crystal	symmetry	case	theory	result
MgZrIrGa	F-43m	-	SG4	K0 152 GPa
SrPdH2	R-3m	-	BEEF-vdW	single-crystal elastic constant C13 22.57 GPa; single-crystal elastic constant C33 52.54 GPa; single-crystal elastic constant C44 7.09 GPa; polycrystalline Poisson's ratio ν (Hill average) 0.340; speed of sound (longitudinal, polycrystalline) 3.306 km/s; speed of sound (shear waves, polycrystal) 1.627 km/s
Ge3PO4F3	P1	-	r2SCAN meta-GGA	frequency of the lowest Γ-point optical mode (negative values denote imaginary frequencies) 55.60 cm^-1; direction-averaged optical dielectric constant 2.920; long-wavelength index of refraction (isotropic average) 1.709
RbNa2As	Fm-3m	-	HSE06 hybrid DFT	theoretical lowest direct bandgap 1.109 eV; reciprocal of the direction-averaged inverse hole effective mass 0.262 m₀
Ca6InGaO2	Fm-3m	-	N12	V/N 22 A^3/atom
B7P2As3Sb2	R3m	-	HLE17	theoretical lowest direct bandgap 1.509 eV
GaSeI	C2/m	using the AlSeI cell parameters	rVV10	theoretical lowest direct bandgap 0.836 eV
BaClBr	R-3m	-	HSE06 hybrid DFT	theoretical band gap 6.1 eV